First-principles data

HSE06 on r2SCAN geometries gives the nearest metal to an H on metal at an O vacancy holding one H (charge -1; with two electrons trapped on metals) in amorphous In-Ga-Zn-O (In:Ga:Zn = 2:3:1) (remark: such values missed their lab check; a learned potential made the glass; some sites may ionize in a larger cell; some sites include a lasting rearrangement of the glass; most sites are probably less stable than at charge +1) a size of the quadrupole coupling C_Q of ⁶⁷Zn (mean over 4 sites where that is Zn) of 30.9 MHz, a size of the quadrupole coupling C_Q of ⁶⁷Zn (lowest of 4 sites where that is Zn) of 18.1 MHz, a size of the quadrupole coupling C_Q of ⁶⁷Zn (highest of 4 sites where that is Zn) of 49.1 MHz and a scatter (1σ) of the size of the quadrupole coupling C_Q of ⁶⁷Zn (over 4 sites where that is Zn) of 15.3 MHz. LAK on r2SCAN geometries predicts that a metal with a share of the trapped electrons at interstitial H (charge -1; with two electrons trapped on metals) in amorphous In-Ga-Zn-O (In:Ga:Zn = 4:1:1) (remark: such values missed their lab check; a learned potential made the glass; most sites may ionize in a larger cell; some sites include a lasting rearrangement of the glass; most sites are probably less stable than at charge +1) has a size of the quadrupole coupling C_Q of ⁶⁷Zn (mean over 4 sites where that is Zn) of 30.5 MHz, a size of the quadrupole coupling C_Q of ⁶⁷Zn (lowest of 4 sites where that is Zn) of 16.5 MHz, a size of the quadrupole coupling C_Q of ⁶⁷Zn (highest of 4 sites where that is Zn) of 48.4 MHz and a scatter (1σ) of the size of the quadrupole coupling C_Q of ⁶⁷Zn (over 4 sites where that is Zn) of 15.6 MHz. LAK on r2SCAN geometries gives the nearest metal to an H on metal at an O vacancy holding two H (charge 0) in amorphous In-Ga-Zn-O (In:Ga:Zn = 2:1:3) (remark: such values missed their lab check; a learned potential made the glass) a size of the quadrupole coupling C_Q of ⁶⁷Zn (mean over 6 sites where that is Zn) of 28.4 MHz, a size of the quadrupole coupling C_Q of ⁶⁷Zn (lowest of 6 sites where that is Zn) of 10.5 MHz, a size of the quadrupole coupling C_Q of ⁶⁷Zn (highest of 6 sites where that is Zn) of 58.6 MHz and a scatter (1σ) of the size of the quadrupole coupling C_Q of ⁶⁷Zn (over 6 sites where that is Zn) of 16.1 MHz. r²SCAN gives the metal atom (of those within 4 Å) whose 1s level changes most at an O vacancy (charge +2) in low-density amorphous InGaZnO4 (5.24 g/cm³) (remark: such values missed their lab check; a learned potential made the glass; some sites aren't minima in HSE06; most sites include a lasting rearrangement of the glass) a size of the quadrupole coupling C_Q of ⁶⁷Zn (mean over 21 sites where that is Zn) of 41.0 MHz, a size of the quadrupole coupling C_Q of ⁶⁷Zn (lowest of 21 sites where that is Zn) of 13.3 MHz, a size of the quadrupole coupling C_Q of ⁶⁷Zn (highest of 21 sites where that is Zn) of 57.5 MHz, a scatter (1σ) of the size of the quadrupole coupling C_Q of ⁶⁷Zn (over 21 sites where that is Zn) of 14.2 MHz and a size of the quadrupole coupling C_Q of ⁶⁷Zn (mean over the 12 sites where it's bonded to 3 O) of 51.2 MHz. HSE06 on r2SCAN geometries gives the nearest metal to an H on metal at an O vacancy holding two H (charge 0) in amorphous In-Ga-Zn oxide (In:Ga:Zn = 1:3:6) (remark: such values missed their lab check; a learned potential made the glass) a size of the quadrupole coupling C_Q of ⁶⁷Zn (mean over 7 sites where that is Zn) of 30.9 MHz, a size of the quadrupole coupling C_Q of ⁶⁷Zn (lowest of 7 sites where that is Zn) of 14.2 MHz, a size of the quadrupole coupling C_Q of ⁶⁷Zn (highest of 7 sites where that is Zn) of 45.2 MHz and a scatter (1σ) of the size of the quadrupole coupling C_Q of ⁶⁷Zn (over 7 sites where that is Zn) of 10.8 MHz.